{"formula": "3C-silicon carbide", "sg": "F-43m", "case": "substitutional beryllium impurity at the silicon site, q = -1, 1 unpaired spin, defect density 1e20 cm⁻³, without phonon-carrier scattering", "xc": "r²SCAN + T-matrix and Boltzmann transport", "remark": "this method missed its lab check on dopants that give free carriers; the defect's scattering is probably a little low; leaves out scattering by the defect's spin or reorientation; may not be converged in the phonon mesh", "lattice thermal conductivity at 300 K (with only the defect's force-constant change) [W/(m K)]": 268}